[r2SCAN] germanium (Ge), Li at a substitutional site (Li_Ge), charge -3, Li relaxed off the site, like an interstitial beside a vacancy (remark: rough, as its electronic state depends on the k-points; rough, as an atom is too loosely held to be harmonic; sensitive to a small gap between the defect's levels): radial force constant for the 11th shortest Li–Ge contact (counting Ge atoms neighbouring Li or its unrelaxed site) = 0.1 eV/Å², k_stretch(Li–Ge) for the 12th–13th closest Ge to Li among those adjacent to it or to its initial site = 0.0 eV/Å²